Simulation summary

Crystal, Case, Theory, Remark, Result
(001)Ge/HfO2 structure, O atom (bonded to 3 Hf at 2.05 to 2.20 Å; 3.4 Å from the defect's centre; 1.9 Å into the amorphous HfO2 from the interface) at a Ge dangling bond (backed by three Ge) (charge -1; 0.2 Å into the Ge from the interface) in a stack, PBEsol ΔSCF on HSE06 geometries, atoms' shifts narrowly missed their lab check; one small model of the interface; includes a wider rearrangement of the stack, "O 1s chemical shift from the average binding energy in the bulk-like region of the amorphous HfO2 in the absence of the defect -0.74 eV; initial-state (IS) core-level shift ΔEIS of O 1s, with the mean binding energy inside the defect-free amorphous HfO2 taken as zero -0.47 eV; final-state contribution to the O 1s core-level shift relative to the mean line inside defect-free amorphous HfO2 -0.27 eV"
"O vacancy near the SiO2/strained-Si0.5Ge0.5(001) interface, strain set by Si", "0.9 Å into the Si0.5Ge0.5 from interface 1, total charge 0, reaction: Si-Si + HF → Si-F + H-Si", r2SCAN+rVV10, one path at one site in one model; not checked against measurements, "energy at the top of the minimum-energy path relative to the unreacted neutral site and isolated HF 0.57 eV; final-state energy on the reaction path, measured from the unreacted neutral site and isolated HF -1.83 eV"
"4H-SiC(0001), with one OH on each top Si atom", "ordered monolayer of the aminosilane C10H16F9NSi (O-H* + R-SiMe2(NMe2) → O-SiMe2R* + HNMe2, R = 1H,1H,2H,2H-perfluorohexyl), 2.44 molecules per nm², 1 per cell", rev-vdW-DF2, "this kind of calculation missed its lab check; on the hexagonally stacked one of this polytype's two terraces; such changes were mostly too negative; the uncoated slab has two close forms, which differ in work function", WF shift vs. uncoated substrate (flat-band vacuum-level step) 0.92 eV
formation of AlCl2* and N(CH3)2* from Al(N(CH3)2)Cl2* on the NiAl(100) surface terminated by aluminum, -, harmonic transition-state theory on RPBE//rev-vdW-DF2, -, decadic logarithm of the forward rate coefficient in s⁻¹ at 200 °C 6.0; decadic logarithm of the forward rate coefficient in s⁻¹ at 300 °C 7.4; decadic logarithm of the forward rate coefficient in s⁻¹ at 400 °C 8.3; log10 of the reverse reaction rate per site in s⁻¹ at unit coverages and 300 °C 7.7; log10 of the reaction probability per incident gas molecule at 300 °C 0.0